First-principles data

r²SCAN predicts that He_i migration in TiSi2 (titanium disilicide) in Cmcm (remark: not checked against measurements; the barrier within one plane is at rougher settings; reaching this path from the most stable site may cost more) has an energy barrier to diffusion parallel to the (010) plane uncorrected for zero-point vibrations of 1.04 eV and a (010) in-plane migration barrier with zero-point correction of 1.01 eV.
HSE predicts that Ti on Al's site in wurtzite AlN in P63mc (net spin 1 μB at charge 0 and 2 μB at charge -1) has a generalised configuration coordinate offset ΔQ between the 0 and -1 charge states of 1.16 amu^½ Å and a peak atomic displacement for the 0/-1 charge-state pair of 0.11 Å.
r2SCAN on r2SCAN+rVV10 geometries gives intact adsorbed MoF6 on bare (001) surface of monoclinic HfO2 (coverage 0.95 per nm²) (remark: the surface is metastable, as it has a lower form; partly dissociated, with a bond stretched by over 18%; at best metastable, as a reacted form is lower; a bond of the surface opens) an E_vac(with adsorbate) − E_vac(without adsorbate) of 0.46 eV.
PBE0-D3(BJ)/SMD//B3LYP-D4 with no outer waters gives [La(C3H2O4)(H2O)8]⁺ + C3H2O4²⁻ ⇌ [La(C3H2O4)2(H2O)7]⁻ + H2O (aq) (ligand, in any protonation state: malonate) (remark: the same calculation in ωB97M-V/SMD missed its lab check; the method's mean absolute error on like measurements is 10.0 log units) a log stability constant (log₁₀ K) at 25 °C of 8.3.
r2SCAN-D4/SMD//B3LYP-D4 gives Si–Si bond oxidation in Si(OH)3-SiH(SiH3)2 (Si cluster model) by aqueous HO2⁻ (3 further explicit waters, etchant at 1 mol/L, multistep oxidation) (remark: this method missed its lab check) a Gibbs energy change ΔG for forming the prereaction complex from the separated reactants at 25 °C of -24.6 kJ mol⁻¹, a ΔG‡(TS1) vs. separated reactants (Si–O formation, 25 °C) of 11.7 kJ mol⁻¹, a Gibbs free energy change for forming the intermediate adduct from the separated reactants at 25 °C of -6.6 kJ mol⁻¹, a G(TS2) − G(separated reactants) for Si–O bond making, Si–Si and O–O bond breaking and H transfer at 25 °C of -18.1 kJ mol⁻¹ and a ΔG_PC relative to isolated reactants (T = 25 °C) of -533.3 kJ mol⁻¹.
HSE06 ΔSCF on r2SCAN+rVV10 geometries gives an N atom (in NH4, which has no bond to the surface; bonded to 4 H; donating 5 H bonds to O) of reacted NH3 (turned into NH4 (with H from the slab, with no bond to the surface)) on hydroxyl-terminated alpha-Al2O3(0001) with 5.1 terminal and 5.1 bridging OH groups per square nanometer (coverage 0.73 per nm²) (remark: other products may be lower) a N 1s core ionization energy (relative to the vacuum level of the surface with no adsorbate, calibrated using one experimental peak) of 407.15 eV.
rev-vdW-DF2 predicts that the band of the antisymmetric N-C stretch of CH3 bonded to N (mixed with the rock of CH3 bonded to N; the lower in wavenumber of 2 such; one mode per cell) at the reacting site before the step NMe2* + H* → HNMe2 (earlier: HNMe2 dissociates at a bond to H) on pristine Ir(111) (1.0 nm² cell) (remark: such values missed their lab check in r2SCAN+rVV10) has an ω_harm of 982 cm^-1.
RPBE//r2SCAN+rVV10 predicts that the etch step (*AsH)(*Cl)InCl2 → the surface without it + InCl3(g) (InCl3 leaving; once the site has reacted with 3 HCl) on clean InAs(110) slab (1.57 nm² cell) (remark: not checked against measurements; it's only for a move to another site; the saddle may be that of another motion) has a forward activation energy of 0.61 eV, a barrier for the reverse step, starting from the adsorbed products of 0.61 eV and an effective barrier including desorption, defined as the largest rise from any state to a later state of 0.65 eV.
rev-vdW-DF2 gives PtO(CH2CHCH2) adsorbed on the Pt (111) facet a q_Bader(ads) of -0.39 e, an adsorption-induced work function change at a coverage of one adsorbate per 1.29 nm² of -0.71 eV and a top harmonic vibrational frequency of the adsorbed species of 3089 cm^-1.
r2SCAN-D4/SMD//B3LYP-D4 gives breaking of the Ge-O bond of GeF3-OSi(OH)3 by water in aqueous solution (a model cluster for germanium silicate) (3 further explicit waters, in pure water, associative path) (remark: this method missed its lab check) a Gibbs free energy of the third intermediate (adduct) relative to the separated reactants at 25 °C of -49.3 kJ mol⁻¹, a Gibbs free energy of the fourth intermediate (adduct) relative to the separated reactants at 25 °C of -32.0 kJ mol⁻¹, a ΔG_TS5 vs. separate reactants (Ge-O breaking, H transfer, 25 °C) of -23.8 kJ mol⁻¹ and a ΔG_PC relative to isolated reactants (T = 25 °C) of -49.4 kJ mol⁻¹.
r²SCAN gives a Tc dopant on a Zr site in baddeleyite (zirconium dioxide) (net spin 2 μB at charge -1 and 1 μB at charge -2) (remark: the spin is unsure; such values missed their lab check) an E(q = -1, R_eq of q = -2) − E(q = -1, R_eq of q = -1) of 0.70 eV, a Huang–Rhys factor in charge state -1, starting from the geometry of charge state -2 of 14, a ħΩ (charge -1, -1/-2 configuration coordinate) of 40 meV, an E(q = -2, R_eq of q = -1) − E(q = -2, R_eq of q = -2) of 0.58 eV, a Huang–Rhys factor in charge state -2, starting from the geometry of charge state -1 of 12 and a ħΩ (charge -2, -1/-2 configuration coordinate) of 35 meV.
r2SCAN+rVV10 predicts that antipolar Pbca ZrO2 co-doped with 3.12% Y on the cation sublattice and 1.56% Cl on the anion sublattice (stress-free, one quasi-random Zr31YO63Cl cell) (remark: not checked against measurements) has a ΔE relative to the polar Pca2_1 phase of -15.8 meV per formula unit.
LAK on r2SCAN geometries gives an O atom (bonded to 4 In at 2.12 to 2.22 Å) in In2O3 in the amorphous state (defect-free, quenched sample 6) (remark: such values missed their lab check; a learned potential made the glass; the sign means little, as η is near 1) a ¹⁷O quadrupole coupling constant (C_Q) of -1.06 MHz.
HSE06 ΔSCF on r2SCAN+rVV10 geometries gives a C atom (in C6H18N3Zr; bonded to 3 H and N; one of 6 alike) of the adsorbed product of the step Ge-H* + Zr(NMe2)4 → Ge-Zr(NMe2)3* + HNMe2 on hydrogen-passivated Ge(100)-2×1 surface with a single H on every dimer atom (coverage 0.78 per nm²) (remark: not checked against measurements; the product may have lower forms) a core-electron binding-energy shift, C 1s, relative to C bonded to 3 H and N in Zr(NMe2)4 gas, averaged over 8 such sites of 0.02 eV.
r2SCAN+rVV10//rev-vdW-DF2 gives the reaction SiH2I2* → SiHI2* + H* on Si-terminated PtSi(011) (axes b < a < c) precovered with 3.8 CH3 per nm² (1.58 nm² cell) (remark: the same calculation in rev-vdW-DF2 missed its lab check on clean surfaces' barriers) an E_TS − E_IS, with the adsorbed reactant as initial state of 0.20 eV and a transition-state energy relative to the separately adsorbed products of 1.85 eV.
optB86b-vdW gives a bilayer of GaSe-type In2SSe (S-In-In-Se from the bottom) on GaSe-type In2SSe (Se-In-In-S from the bottom) in AbbA AccA stacking (sites lettered from the bottom, anions in capitals) (remark: not checked against measurements; sensitive to the choice of valence shells) a relative energy with respect to AbbA BaaB stacking of 95.88 meV per unit cell and a d_int (distance between the layers' facing atomic planes) of 3.684 Å.